HfNb5N6 (P-6m2) | PET-MAD-S 1.6 (machine-learned potential) | volume: 10.8 Å³ per atom
Zn6SeS2Te3 (P31m) | DFT-LDA | formation energy: -0.44 eV per atom
lithium bismuthate (R-3c), with the lattice vectors of LiNbO3 | GGA-PBE | theoretical band gap: 1.19 eV [expt.: unstrained LiBiO3 (Pccn): optical gap = 1.8 eV (diffuse reflectance)]
PdMoTe4 (P-3m1) | rev-vdW-DF2 | lattice constant a: 3.851 Å | lattice constant c: 11.89 Å | density: 7.747 g/cm³ | mean distance to the nearest neighbour: 2.735 Å